TlGaSeTe (space group Cm)
functional: DFT (PBEsol)
mean Tl-site bond distance (CN = 6): 3.262 Å